Computed values

PBE predicts that ordered CdSe₀.₂₅S₀.₇₅ [P-43m, no. 215] has a mixing enthalpy with respect to F-43m CdS and F-43m CdSe of 4.720 meV/atom. WC gives Cd4Se3S [P-43m] (remark: doubtful: it includes the strain energy of another functional's geometry) a mixing enthalpy with respect to F-43m CdS and F-43m CdSe of 4.168 meV/atom. HSE06 gives ordered CdSe₀.₅S₀.₅ [P-4m2, no. 115] (remark: doubtful: it includes the strain energy of another functional's geometry) a mixing enthalpy with respect to F-43m CdS and F-43m CdSe of 5.946 meV/atom.